{"compound": "Rb4As2S5", "space_group": "Cm", "method": "r2SCANh", "remark": "the crystal is unstable", "negative of the reaction energy for O2 uptake [eV per molecule]": 5.67}
{"compound": "GaAlTe3", "space_group": "Cc", "method": "r2SCAN+rVV10", "negative of the reaction energy for O2 uptake [eV per molecule]": 9.60, "O2 mass uptake (step 1) [%]": 3.3}
{"compound": "tetragonal MgZrN2", "space_group": "I4_1/amd", "method": "r²SCAN", "negative of the reaction energy for O2 uptake [eV per molecule]": 7.45, "O2 mass uptake (step 1) [%]": 11.1}
{"compound": "arsenopyrite-type RuSbS", "method": "r2SCAN+rVV10", "negative of the reaction energy for O2 uptake [eV per molecule]": 4.16, "O2 mass uptake (step 1) [%]": 12.6}
{"compound": "monoclinic OsSbS", "space_group": "P2_1/c", "method": "r2SCAN+rVV10", "negative of the reaction energy for O2 uptake [eV per molecule]": 4.50, "O2 mass uptake (step 1) [%]": 7.0}
{"compound": "tetragonal SrTiN2", "space_group": "P4/nmm", "method": "r²SCAN", "negative of the reaction energy for O2 uptake [eV per molecule]": 7.26, "O2 mass uptake (step 1) [%]": 19.6}